DFT results

At the r²SCAN on r²SCAN+rVV10 geometries level, a surface Co atom (bonded to 9 Co, and to F of the adsorbate; 0.1 Å above the adsorbate-free surface's top heavy atom; one of 3 alike) beside intact adsorbed MoF6 on bare Co(0001) (coverage 1.19 per nm²) (remark: at best metastable, as a reacted form is lower) shows a Bader charge on Co in the ground state of 0.19 e, a Bader charge of Co with the core hole (hole charge included) of 0.06 e, a Co local magnetic moment (spin part, ground state) of 1.88 μ_B and a local spin moment of Co in the presence of the core hole of 0.57 μ_B.